Computed values

At the DFT-PBEsol level, tetragonal Ba4MgIn [P4/mmm] shows an atomic volume of 45.2 Å^3/atom.
At the r2SCAN+rVV10 level, tetragonal InGa4P5 [I-4] shows an atomic volume of 21.1 Å^3/atom.